Calculations on Ba3AlS4Cl (space group Pnma) with HSE06, on r2SCAN+rVV10's cells yield a pressure coefficient dE_g/dp of the HSE06 bandgap of 14 meV per GPa and a HSE06 band gap volume deformation potential of -0.64 eV.
With HSE06, on r2SCAN's cells, we obtain for Pr4N2Se3 (space group #15) (remark: 4f levels left out) a pressure coefficient dE_g/dp of the HSE06 bandgap of -21 meV per GPa and a HSE06 band gap volume deformation potential of 1.40 eV.
Calculations on KHgF3 (space group #161) with HSE06, on r2SCAN's cells yield a pressure coefficient dE_g/dp of the HSE06 bandgap of 30 meV per GPa and a HSE06 band gap volume deformation potential of -1.30 eV.